{"compound": "ZrSi₅N₈", "space_group": "No. 82", "method": "LDA", "calculated band gap E_g [eV]": 3.25}
{"compound": "TaWMoAl", "space_group": "No. 216", "method": "PBE", "calculated band gap E_g [eV]": 0.00}
{"compound": "In₂AlGaO₆", "space_group": "No. 146", "system": "ε_biax = +2.4% in the (0001) plane", "method": "r²SCAN", "calculated band gap E_g [eV]": 2.46}
{"compound": "Mg₃SnO₄", "space_group": "No. 12", "system": "with the lattice vectors of Mg₃ZnO₄", "method": "vdW-DF-C09", "calculated band gap E_g [eV]": 0.52}
{"compound": "Sb₂Te₃", "system": "sheet, -1.5% in-plane biaxial strain", "method": "PBE+D3(BJ)", "calculated band gap E_g [eV]": 0.82}
{"compound": "Sc₂PtPdBi₂", "space_group": "No. 160", "system": "with the lattice vectors of Y₂PtPdBi₂", "method": "SCAN", "calculated band gap E_g [eV]": 0.00}
{"compound": "HgBr", "space_group": "No. 139", "method": "GW (G0W0 from PBE)", "calculated band gap E_g [eV]": 3.03}
{"compound": "GeSb₂Se₄", "system": "sheet, +0.8% in-plane biaxial strain", "method": "rev-vdW-DF2", "calculated band gap E_g [eV]": 0.00}